Computed values

Q: What does r2SCAN+rVV10 with HSE06 band edges give for TaMoN(001) [P4/nmm]/ZrO2(100) [P4_2/nmc], lattice match 2 (remark: this method failed a lab check: a barrier's change between two metals on one substrate)?
A: The φ_Bn is 1.05 eV and the φ_Bp is 4.65 eV.

Task: estimate the r2SCAN+rVV10 with HSE06 band edges result for AgMg(110) on top of HfO2(210) (polar orthorhombic hafnia type).
Answer: φ_Bn 1.77 eV

Task: estimate the r2SCAN+rVV10 with HSE06 band edges result for Ni2Si(100) [Pnma]/HfZrO4(001) [P2_1] [ferroelectric hafnia (100)] (remark: this method failed a lab check: a barrier's change between two metals on one substrate).
Answer: φ_Bn 1.90 eV and φ_Bp 3.82 eV

Q: What does r2SCAN+rVV10 with HSE06 band edges give for Nb3Ge(111) [Pm-3n]/ZrO2(111) [Fm-3m] (remark: this method failed a lab check: a barrier's change between two metals on one substrate)?
A: The φ_Bn is 0.926 eV and the φ_Bp is 4.07 eV.

Q: What does r2SCAN+rVV10 with HSE06 band edges give for Ag(100) [Fm-3m]/Rb2PtS2(011) [Immm] (remark: this method failed a lab check: a barrier's change between two metals on one substrate)?
A: The φ_Bn is 1.10 eV and the φ_Bp is 1.31 eV.

Q: What does r2SCAN with hybrid band edges give for the La0.8Si0.2O1.37N0.15/4H-SiC interface (remark: a learned potential made the glass; this method failed a lab check: barrier for electrons)?
A: The E_c(La0.8Si0.2O1.37N0.15) - E_c(4H-SiC) is 0.767 eV.

Q: What does r2SCAN+rVV10 with HSE06 band edges give for Ag(111) [Fm-3m]/RbDyO2(10-14) [R-3m] (remark: this method failed a lab check: a barrier's change between two metals on one substrate; 4f levels left out)?
A: The φ_Bn is 2.66 eV and the φ_Bp is 2.37 eV.

Task: estimate the r2SCAN+rVV10 with HSE06 band edges result for P63/mmc Zr(0001) on P63/mmc MoS2(0001), fit 2 (remark: this method failed a lab check: a barrier's change between two metals on one substrate).
Answer: φ_Bn 0.669 eV and φ_Bp 0.777 eV